First-principles data

Crystal; Symmetry; Case; Functional; Remark; Result
ZrTiAg; -; film with its surfaces parallel to the (100) planes, ca. 9 Å thick, outermost silver exchanged for lithium; DFT (r2SCAN); -; "DOS near EF (about ±0.2 eV) 0.829 states/eV per atom; spin polarization near the Fermi level 25.67 %; largest on-site spin moment 1.459 Bohr magnetons"
MnCO3 (manganese carbonate); P2/c, #13; (0 0 1) surface, d_slab = 11.6 Å; vdW-DF-C09; not the ground state; magnetization M 1.00 μB/atom
HgZn4S2Te3; Cm, #8; -; DFT (PBEsol); -; "hole eff. mass (directional harmonic avg.) 0.444 m_e; isotropic shear modulus μ (Hill approximation) 24.19 GPa; Young's modulus E in the Hill approximation 63.37 GPa; VRH Poisson's ratio 0.310; speed of sound (longitudinal, polycrystalline) 3.824 km s⁻¹"
CdSnO3 (cadmium metastannate); P21/m, #11; (0 1 0) surface, d_slab = 11.4 Å; DFT (PBEsol); -; surface energy γ 1.13 J/m^2